Calculated properties

Within r2SCAN, cubic CoNiSi (space group F4̄3m, #216) (remark: doubtful) is found to have a ΔEf of 0.0 eV atom⁻¹.